Crystal; System; Method; Remark; Log10 of the uptake rate on Si3N4 over that on SiO2 (150 °C); Log10 of the uptake rate on Si3N4 over that on SiO2 (250 °C)
amorphous Si3N4 with 4.3 NH2/nm² and 4.3 NH/nm² vs amorphous SiO2 with 4.1 OH/nm²; initial uptake of dicarbonyl(cyclopentadienyl)(ethyl)ruthenium with no inhibitor, precursor gas at 10 Pa; transition-state theory on ωB97M-V//r²SCAN+rVV10 (no better than guessing on published processes); "r2SCAN+rVV10 missed its lab check on sticking probabilities; first steps on ideal surfaces, not a film's selectivity; one patch of a glass that a learned potential made; the slab has a lower form; this approach missed its lab check on selectivity; uptake on SiO2 is rough"; -7.1; -6.8